Formula; Space group; System; Method; Remark; Result
TiCrCo2; P4/mmm; -; PBEsol+DMFT; -; "largest long-lived d-shell local moment in the paramagnetic state 3.028 μB; max. d-shell μ_inst 3.398 μB"
Zr5Fe4Co; P4/mmm; (110) face, 6.6 Å film; r²SCAN+rVV10; doubtful: it includes the strain energy of another functional's geometry; specific surface energy 2.15 J/m²
Y2Sc3; I4/mmm; (110) face, 9.5 Å film; GGA-PBEsol; -; "average nearest-neighbor distance ⟨d_NN⟩ 3.113 Å; slab thickness d between the centres of the outermost atoms 7.195 Å; closest atom–atom distance 3.013 Å"
CsCdAs; P4/nmm; (100) face, 13.8 Å film; HISS; -; calculated electronic band gap 1.06 eV